When GeSiN2O [Cm] is calculated with PBEsol, the theoretical smallest direct gap is 3.914 eV. We ran MACE-MPA-0 (machine-learned potential) on SnZn2O3 [P3m1] and found that its volume is 14.3 Å³/atom. When monoclinic Lu2O3 [C2/m] is calculated with PBE, the energy relative to the Ia-3 structure is 55.72 meV/atom. When CoAgCu [Imm2] (at 6 GPa) is calculated with PET-OMat-S (machine-learned potential), the volume is 13.1 Å³/atom. We ran PBE on Cr2HF [P-4m2] (at 6 GPa) (remark: not the ground state) and found that its volume is 9.5 Å³/atom. We ran r2SCAN on Pt7PdGeSi7 [Pm] (+1.5% uniaxial strain along [001]) and found that its volume is 15.3 Å³/atom. When ordered MgS0.5Se0.5 [R-3m] is calculated with PBEsol+D3(BJ), the volume is 18.4 Å³/atom. When V3Mn3Sn2 [Pm] (+1% uniaxial strain along [010]) is calculated with PBEsol (remark: doubtful), the longest distance from V to its first shell of neighbours is 3.067 Å and the mean transverse strain is -0.281 %.